DFT results

When the (100) surface of Ag2InGaSe2Te2 (C2) (15.6 Å film) is calculated with HSEsol, the VBM depth below vacuum is 5.8 eV.
When neutral zinc on the scandium site in cubic Sc2RhZn (No. 225) (pure-element reservoirs, 32-atom supercell) is calculated with PET-OMAD-S (machine-learned potential), the defect formation enthalpy ΔHf is 0.9 eV.
We ran PBEsol on orthorhombic Mo2CoNi2Si4 (No. 44) and found that its electronic DOS in a window of about ±0.4 eV centered on the Fermi energy is 0.529 states/eV per atom, its shear modulus (VRH average) is 68.75 GPa, its Young's modulus (Voigt–Reuss–Hill average) is 184.2 GPa, its ω_max(Γ) of the simulation cell is 388.6 1/cm, its Poisson's ratio νH in the Hill approximation is 0.340 and its vL (polycrystal) is 6.617 km s⁻¹.
When orthorhombic BaCuGa2 (No. 63) is calculated with r2SCAN+D3(BJ)-ATM, the electronic DOS in a window of about ±0.2 eV centered on the Fermi energy is 0.432 states/eV per atom.
We ran rev-vdW-DF2 on a two-dimensional crystal of hexagonal GeS (No. 186) (1-layer slab) and found that its formation enthalpy is -0.2 eV/atom.
We ran r2SCAN on NbIrCuAl (F-43m) (remark: doubtful: the gap is so narrow that the bands may be crossed or inverted) and found that its calculated band gap Eg is 0.1 eV.
When rhombohedral Cs3K2NaP3H3 (No. 146) is calculated with PBEsol (remark: doubtful), the mean clamped-ion dielectric constant is 4.737 and the n_avg (long-wavelength limit, mean over directions) is 2.176.
When ruthenium substituting for silver in alpha′-Ag3In (No. 221) (site fraction 1/24) is calculated with PBEsol (remark: doubtful), the substitutional energy is 1.1 eV.
We ran r2SCAN on rhombohedral Ca3Au4 (No. 148) and found that its unit cell dimension a is 13.73 angstrom and its c is 11.93 angstrom.
When a two-dimensional crystal of monoclinic PbGe2Br6 (No. 12) (thickness of 3 layers) is calculated with LDA, the calculated band gap Eg is 2.1 eV.
When rhombohedral LaYPS(11-20) surface (No. 160) (film thickness 8.1 Å) is calculated with PBEsol, the electron work function is 3.0 eV.
We ran r2SCAN on a two-dimensional crystal of trigonal Zr2TiSe6 (No. 162) (1-layer slab) and found that its VBM depth below vacuum is 5.7 eV.
We ran HSE06 on the (010) surface of Cd2ZnSe3 (Imm2) (12.6 Å film) and found that its CBM depth below vacuum is 4.0 eV.
We ran PET-OMat-S (machine-learned potential) on tetragonal MgY2Ni (No. 123) and found that its formation enthalpy is -0.2 eV/atom.
We ran PBEsol on the (010) surface of In4PAs3 (Pmn21) (17.1 Å film) and found that its CBM depth below vacuum is 4.4 eV.
We ran HSE06 on cadmium substituting for molybdenum in rhombohedral MoAl5 (No. 167) (site fraction 1/8) and found that its substitutional energy is 3.8 eV.
We ran PET-OMat-S (machine-learned potential) on tetragonal Fe2Pd3Au (No. 123) (remark: without LO-TO splitting) and found that its maximum zone-center phonon frequency (no LO-TO splitting) is 235 1/cm.
When antimony substituting for tellurium in a sheet of Li2TeI6 (site fraction 1/7) is calculated with PBEsol+D3 (remark: doubtful: it includes the strain energy of another functional's geometry), the substitutional energy is -0.1 eV.
When cobalt substituting for iridium (4-fold site) in tetragonal Hf3Ir5B2 (No. 127) (site fraction 1/20) is calculated with PBEsol, the substitutional energy is -0.1 eV.
When a two-dimensional crystal of monoclinic Bi5SbSe2Te7 (No. 8) (1-layer slab) is calculated with LDA, the VBM depth below vacuum is 5.3 eV.
When monoclinic Ga2Al2SbP3 (No. 6) is calculated with LDA, the hole eff. mass (directional harmonic avg.) is 0.206 m_0 and the enthalpy of mixing ΔH_mix from the R3m end members GaAlSb2 and GaAlP2 is 47.24 meV atom⁻¹.
We ran LDA on monoclinic Ca4Rh2Zn3 (No. 12) and found that its electronic DOS in a window of about ±0.2 eV centered on the Fermi energy is 0.512 states/eV per atom.
When a two-dimensional crystal of rhombohedral HfSnPtSe6 (No. 146) (1-layer slab) is calculated with HISS, the CBM depth below vacuum is 4.7 eV.
When gallium substituting for zinc in tetragonal HgZnSe2 (No. 122) (site fraction 1/8) is calculated with HSE06 (remark: doubtful: it includes the strain energy of another functional's geometry), the substitutional energy is 1.1 eV.